DFT results

DFT-r2SCAN gives Zr2In3 (P4/m) a volume of 22 Å³ per atom.
DFT-r2SCAN predicts that MnCo2Ga8 (P4/mmm) has a volume of 16 Å³ per atom.
r²SCANh predicts that Ba8MgSn7O16 (Cm) has a volume of 20 Å³ per atom.
r²SCANh gives ordered Mg0.125Zn1.875TaN3 (P1) a volume of 13 Å³ per atom.